| formula | space group | case | theory | remark | result |
|---|---|---|---|---|---|
| TiNbAlN | P-6m2, no. 187 | neutral interstitial Ti (Ti_i), periodic cell with 32 atoms | WC | - | electronic density of states near the Fermi level (within about 0.4 eV) 0.507 states/eV per atom |
| TiNbMo2Al12 | I4/mmm, no. 139 | neutral Nb-on-Al antisite defect (Nb_Al) (next to 8 Al and 4 Mo), periodic cell with 32 atoms | DFT-LDA | - | electronic density of states near the Fermi level (within about 0.4 eV) 0.386 states/eV per atom |
| Heusler Co2FeSi | - | Cu-on-Fe substitution (Cu_Fe), site fraction 1/8 | rev-vdW-DF2 | - | electronic density of states near the Fermi level (within about 0.4 eV) 0.982 states/eV per atom; spin polarization P close to the Fermi level -59.22 %; net spin magnetic moment per cell 38.32 μ_B; highest spin moment of any atom 2.724 μ_B |
| ZnV2O4 | R3m | neutral V-on-Zn antisite (6-fold site), 28-atom cell | GGA-PBEsol | doubtful: the cell isn't fully relaxed | electronic density of states near the Fermi level (within about 0.4 eV) 0.605 states/eV per atom; spin polarization P close to the Fermi level 71.11 %; net spin magnetic moment per cell 18.69 μ_B; highest spin moment of any atom 1.697 μ_B |
| NaBa3Nb2O9 | P-3m1, no. 164 | - | SG4 | - | electronic density of states near the Fermi level (within about 0.4 eV) 0.675 states/eV per atom |
| LuCuAs2 | P4/nmm, no. 129 | Mn-on-Cu substitution (Mn_Cu), site fraction 1/8 | r2SCAN+rVV10 | - | electronic density of states near the Fermi level (within about 0.4 eV) 0.194 states/eV per atom; spin polarization P close to the Fermi level 7.62 %; net spin magnetic moment per cell 4.536 μ_B; highest spin moment of any atom 3.903 μ_B |
| Y5CS5 | P-1 | neutral Y vacancy (site 2 of 3), 33-atom cell | DFT-LDA | - | electronic density of states near the Fermi level (within about 0.4 eV) 0.045 states/eV per atom |
| Ti2As | P31m, no. 157 | - | N12-SX | - | electronic density of states near the Fermi level (within about 0.4 eV) 0.674 states/eV per atom |
| Zr2Ti2VN5 | I4mm | neutral N vacancy (next to 2 Ti and 4 Zr), 50-atom cell | r2SCAN+D3(BJ)-ATM | - | electronic density of states near the Fermi level (within about 0.4 eV) 0.436 states/eV per atom |
| BaSrCaFeO6 | F-43m, no. 216 | neutral vacancy on the O sublattice (V_O), periodic cell with 30 atoms | GGA-PBEsol | - | electronic density of states near the Fermi level (within about 0.4 eV) 0.424 states/eV per atom; spin polarization P close to the Fermi level -13.51 %; net spin magnetic moment per cell 9.998 μ_B; highest spin moment of any atom 2.234 μ_B |
| RuIr3 | P4/mmm | Cu substituting for Ir (next to 8 Ir and 4 Ru), 1 in 24 | HSE | - | electronic density of states near the Fermi level (within about 0.4 eV) 0.702 states/eV per atom |
| Sr2Pd3ZnSi4 | C222, no. 21 | Pb-on-Si substitution (Pb_Si) (site 3 of 3), site fraction 1/12 | HSE | - | electronic density of states near the Fermi level (within about 0.4 eV) 0.320 states/eV per atom |
| Ta3Mo5 | Im-3m, no. 229 | neutral vacancy on the Ta sublattice (V_Ta), periodic cell with 32 atoms | HSE | - | electronic density of states near the Fermi level (within about 0.4 eV) 0.560 states/eV per atom |
| YScPt4Al2 | P-6m2, no. 187 | Sn-on-Al substitution (Sn_Al), site fraction 1/8 | r²SCAN | - | electronic density of states near the Fermi level (within about 0.4 eV) 0.478 states/eV per atom |
| CrAu12In3 | P4/mmm, no. 123 | Ag-on-In substitution (Ag_In) (site 1 of 2), site fraction 1/6 | GGA-PBEsol | - | electronic density of states near the Fermi level (within about 0.4 eV) 0.368 states/eV per atom; spin polarization P close to the Fermi level 0.51 %; net spin magnetic moment per cell 8.464 μ_B; highest spin moment of any atom 3.751 μ_B |
| Sc2MnAgC | P4/mmm, no. 123 | neutral vacancy on the Ag sublattice (V_Ag), periodic cell with 30 atoms | r²SCAN | not the ground state | electronic density of states near the Fermi level (within about 0.4 eV) 0.544 states/eV per atom; spin polarization P close to the Fermi level -10.91 %; net spin magnetic moment per cell 17.49 μ_B; highest spin moment of any atom 3.287 μ_B |
| Ta2IrGa3 | P63/mmc, no. 194 | - | HISS | doubtful: the average over energy may be far from the value at the Fermi level itself, and can even change the other way | electronic density of states near the Fermi level (within about 0.4 eV) 0.394 states/eV per atom |
| YScRhNi | F-43m, no. 216 | - | r²SCAN | - | electronic density of states near the Fermi level (within about 0.4 eV) 0.595 states/eV per atom |
| Ti4In2CO | P-3m1, no. 164 | N-on-C substitution (N_C), site fraction 1/4 | r²SCAN | - | electronic density of states near the Fermi level (within about 0.4 eV) 0.548 states/eV per atom |
| rock-salt TiC | - | - | r2SCAN+D3(BJ) | - | electronic density of states near the Fermi level (within about 0.4 eV) 0.138 states/eV per atom |
| UB2C | R-3m, no. 166 | - | BEEF-vdW | - | electronic density of states near the Fermi level (within about 0.4 eV) 0.828 states/eV per atom; spin polarization P close to the Fermi level 43.40 %; highest spin moment of any atom 1.916 μ_B |
| CoCuAl3 | R3m | neutral Al vacancy (next to 3 Co), 35-atom cell | HSE | - | electronic density of states near the Fermi level (within about 0.4 eV) 0.311 states/eV per atom; spin polarization P close to the Fermi level -6.02 %; net spin magnetic moment per cell 12.99 μ_B; highest spin moment of any atom 1.894 μ_B |
| Bi3S4 | R-3m, no. 166 | - | HISS | - | electronic density of states near the Fermi level (within about 0.4 eV) 0.284 states/eV per atom |
| Ta2NbRh2Co7 | P4mm, no. 99 | neutral Ta-on-Nb antisite defect (Ta_Nb), periodic cell with 48 atoms | r2SCAN+rVV10 | - | electronic density of states near the Fermi level (within about 0.4 eV) 0.778 states/eV per atom |
| Ti4PbSiN2 | P2/m, no. 10 | - | HISS | doubtful: the cells may differ in a second way, such as a distortion that only some of them made, so their differences needn't come from the stated change | electronic density of states near the Fermi level (within about 0.4 eV) 0.337 states/eV per atom; energy relative to the composition-weighted average of Ti2PbN and Ti2SiN in their R-3m forms 36.48 meV atom⁻¹ |
| Rh4Ni | I4/mmm, no. 139 | neutral vacancy on the Ni sublattice (V_Ni), periodic cell with 25 atoms | HSE | - | electronic density of states near the Fermi level (within about 0.4 eV) 0.923 states/eV per atom |
| AgTlO2 | R-3m | Au substituting for Ag, 25% Au | DFT-LDA | - | electronic density of states near the Fermi level (within about 0.4 eV) 0.308 states/eV per atom |
| ZrCo2BSi | I4mm, no. 107 | Al-on-B substitution (Al_B), site fraction 1/5 | HSE | - | electronic density of states near the Fermi level (within about 0.4 eV) 0.287 states/eV per atom |
| Nb3B2 | P4/mbm, no. 127 | Se-on-B substitution (Se_B), site fraction 1/12 | GGA-PBEsol | - | electronic density of states near the Fermi level (within about 0.4 eV) 0.314 states/eV per atom |
| LaRhAl4Si2 | P4/mmm, no. 123 | Zn-on-Al substitution (Zn_Al), site fraction 1/16 | r²SCAN | - | electronic density of states near the Fermi level (within about 0.4 eV) 0.293 states/eV per atom |
| Hf2ZrSnSe8 | P2/m, no. 10 | Cl-on-Se substitution (Cl_Se) (site 2 of 4), site fraction 1/16 | r2SCAN-L | - | electronic density of states near the Fermi level (within about 0.4 eV) 0.143 states/eV per atom |
| Ti4Si3Ge | P2/m, no. 10 | - | HSE | - | electronic density of states near the Fermi level (within about 0.4 eV) 0.399 states/eV per atom |